Simulation summary

formula	space group	system	functional	remark	result
AgBrO₂Sr₂	R3̄m	Hg dopant on an Ag site, 1 of 4 replaced	LDA	-	cell spin magnetic moment 0.993 μB; highest spin magnetic moment among all atomic sites 0.219 μB
Co₂Mo₃RuSi₃	P3m1	(112̄0) slab, 7.9 Å thick film	SOGGA	-	density of states within about 0.2 eV of the Fermi energy 0.624 states/eV per atom
Al₂N₆Sc₃Y	C2/m	neutral N vacancy (next to 1 Al, 3 Sc and 2 Y), 36-atom supercell, referenced to the pure elements	PBEsol	-	formation enthalpy 3.42 eV
imiterite Ag₂HgS₂	-	-	r²SCAN+D3(BJ)-ATM	-	E_form -0.21 eV atom⁻¹
Mg₂PdSc	F4̄3m	(1 1 0) slab, 7.1 Å thick film	r2SCAN	-	surface energy per unit area 1.02 J/m2
BeHg3Te3S	Pm	-	mBEEF	-	volume 29.4 Å^3/atom
Al₆CaPd₄	P6̄m2	neutral Pd vacancy (9-fold site), periodic cell with 33 atoms	PBEsol	-	density of states within about 0.4 eV of the Fermi energy 0.357 states/eV per atom
BGa₄In₂P₇	Cm	neutral Ga on the In site (site 1 of 2), 28-atom supercell, referenced to the pure elements	r²SCAN+D3(BJ)	doubtful: it includes the strain energy of another functional's geometry	formation enthalpy -0.38 eV
Pd₃Sc₄Zn	P4/mmm	neutral Pd vacancy (next to 5 Pd, 8 Sc and 1 Zn), periodic cell with 32 atoms	SG4	-	density of states within about 0.4 eV of the Fermi energy 0.786 states/eV per atom
magnesium metasilicate post-perovskite	-	Sn dopant on a Si site, 1 of 12 replaced	optB88-vdW	doubtful: it includes the strain energy of another functional's geometry	ΔE_sub 4.04 eV
Zr6CN2	P-31m	neutral C interstitial, 27-atom cell, from the pure elements	TM	doubtful: it includes the strain energy of another functional's geometry	formation enthalpy -2.21 eV
NiO₆Sr₄	R3̄c	-	PBEsol	-	elastic modulus C13 56.00 GPa; elastic modulus C33 217.5 GPa; elastic modulus C44 53.18 GPa; Poisson's ratio (Hill) 0.264